With r2SCAN on r2SCAN+rVV10 geometries, we obtain for intact adsorbed CH2F2 on a-HfO2 (6.7 OH/nm²) (coverage 0.84 per nm²) (remark: one small patch, and a learned potential made the glass) a shift of the vacuum level by the adsorbate (relative to the adsorbate-free surface) of -0.21 eV.

With r2SCAN on r2SCAN+rVV10 geometries, we obtain for intact adsorbed ZnEt2 on bare amorphous Al2O3 (coverage 0.90 per nm²) (remark: one small patch, and a learned potential made the glass; at best metastable, as a reacted form is lower; a bond of the surface opens) a shift of the vacuum level by the adsorbate (relative to the adsorbate-free surface) of -0.35 eV.

Calculations on the adsorbed product of the step Si-H* + ZrCp(NMe2)3 → Si-Zr(C5H5)(NMe2)2* + HNMe2 on Si0.5Ge0.5(100)-(2×1) with the dangling bond of every dimer atom saturated by one H (coverage 0.82 per nm²) with r2SCAN on r2SCAN+rVV10 geometries (remark: one random arrangement of the alloy; the product may have lower forms) yield a shift of the vacuum level by the adsorbate (relative to the adsorbate-free surface) of -0.84 eV.

With r2SCAN on r2SCAN+rVV10 geometries, we obtain for the adsorbed product of the step O-H* + Hf(NMe2)4 → O-Hf(NMe2)3* + HNMe2 on hydroxylated (001) surface of monoclinic ZrO2 with 7.5 bridging OH groups per nm² (coverage 0.93 per nm²) (remark: the product may have lower forms) a shift of the vacuum level by the adsorbate (relative to the adsorbate-free surface) of -0.36 eV.

Calculations on intact adsorbed NbCl5 on Si(100)-(2×1) with every dimer capped by one OH and one H, the OH groups aligned on one side of the row (coverage 0.85 per nm²) with r2SCAN on r2SCAN+rVV10 geometries (remark: the surface is metastable, as it has a lower form) yield a shift of the vacuum level by the adsorbate (relative to the adsorbate-free surface) of 0.67 eV.